## CsHgNO3Cl2 (P63/mmc), -0.5% biaxial strain in the (10-10) plane
DFT-PBEsol results
average electron effective mass: 1.01 m_0

## In2STe2 (C2/m)
rev-vdW-DF2 results
formation enthalpy: -0.34 eV per atom

## AgSbH6 (P4/mmm), 67% unlike-species pairs, P4/mmm ordering
PET-OMat-S (machine-learned potential) results
energy difference ΔE with respect to the Fm-3m ordered configuration: 38.49 meV atom⁻¹

## GeIn2Te4 (I-4)
revTPSS results
remark: doubtful: it includes the strain energy of another functional's geometry
formation enthalpy: -0.13 eV per atom

## MoSc6O12 (R-3)
DFT-PBEsol results
remark: doubtful
average electron effective mass: 4.04 m_0

## In4B2P3As3 (P3m1)
PBEsol+D3(BJ) results
calculated bandgap energy: 0.00 eV

## V3CrP4 (Pm), biaxial ε_∥ = +1%, (001) plane
DFT-HSE06 results
calculated bandgap energy: 0.00 eV

## Hf3SiO (Cmcm), pressurized to 4.5 GPa
DFT-PBEsol results
atomic volume: 15.1 Å3/atom

## GaAlAg4Y6 (C2/m), biaxial ε_∥ = +0.8%, (010) plane
DFT-r2SCAN results
atomic volume: 23.9 Å3/atom

## Al3Ga2BAs6 (Cm)
M08-SO results
calculated minimum direct band gap: 3.311 eV

## Pt2MnGa (Fm-3m)
TPSS results
DOS near E_F (about ±0.2 eV): 0.501 states/eV per atom
average electron speed at the Fermi level: 6.378 10⁵ m/s
electron spin polarization in an energy window around E_F: -17.39 %
largest on-site spin moment: 3.784 μB

## VS2H (R3m)
HSE12s+SOC results
calculated bandgap energy: 1.44 eV

## GeH3Cl (Cmc21), biaxial ε_∥ = +2%, (001) plane
r²SCAN+D3(BJ) results
harmonic mean of the directional hole effective masses: 1.439 m_0
energy relative to the unstrained structure: 0.490 meV atom⁻¹
mean biaxial stress (tension positive): 0.243 GPa

## COSe (R3m), on the lattice of COS
QSGW results
calculated bandgap energy: 7.71 eV

## FeMn3Y2Si4 (P-4m2)
DFT-r2SCAN results
magnetic moment: 0.77 μB/atom

## GaBiO4 (Cmmm)
WC results
remark: without LO-TO splitting
highest optical phonon frequency at Γ: 664 cm-1

## Y2Ga4ScAlN8 (Amm2), -3% uniaxial strain along [001]
BLYP results
calculated bandgap energy: 1.57 eV

## LaN2 (Fm-3m)
HSEsol results
calculated bandgap energy: 0.00 eV

## SnGa3Zn4Sr2 (P-4m2)
DFT-PBEsol results
atomic volume: 20.8 Å3/atom

## Pt2CoTi3Si3 (P3m1)
rMS-RPBEl results
remark: doubtful: it includes the strain energy of another functional's geometry
formation enthalpy: -0.45 eV per atom

## SnPdSc (P-62m), +2% [0001] uniaxial strain
DFT-r2SCAN results
DOS near E_F (about ±0.2 eV): 0.336 states/eV per atom
energy relative to the unstrained structure: 1.476 meV atom⁻¹
longitudinal stress in uniaxial tension (+) or compression (−): 1.030 GPa

## GaNi2Co2Sb (P-6m2), lattice fixed to that of Co2Au2GaSb
DFT-PBEsol results
magnetic moment: 0.23 μB/atom

## gamma-TeO2 (P212121), +6.75% shear strain between [010] and [100]
GLLB-SC results
harmonic mean of the directional hole effective masses: 3.551 m_0

## InNi8 (I4/mmm), ISPIN = 1
DFT-PBEsol results
calculated bandgap energy: 0.00 eV